With DFT (r2SCAN), we obtain for the (001) Co₆GaSn surface [P4/mmm, tetragonal] a surface energy γ of 1.8 J m-2.
With r2SCAN+rVV10, we obtain for Fm3̄m xenon (110) deposited on F4̄3m boron arsenide (110), coincidence cell 2 a work of separation per unit area of 0.130 J m-2, a minimum interfacial distance of 4.02 Å and an interface dipole potential step ΔV of -0.135 eV.